{"formula": "HfZrCo2Zn", "sg": "#44", "case": "+0.75% uniaxial strain along [010]", "xc": "HSE12s", "calculated band-gap energy [eV]": 0.00}
{"formula": "Sr5CaAg4Zn2", "sg": "C2/m", "case": "at 8 GPa", "xc": "HSE06", "calculated band-gap energy [eV]": 0.00}